First-principles data

Compound  Case  Functional  Shortest adsorbate–surface Ta–Cu distance [Å]
Ta(OEt)5 adsorbed on bare Cu(111)  coverage 0.67 per nm², intact  rev-vdW-DF2  3.02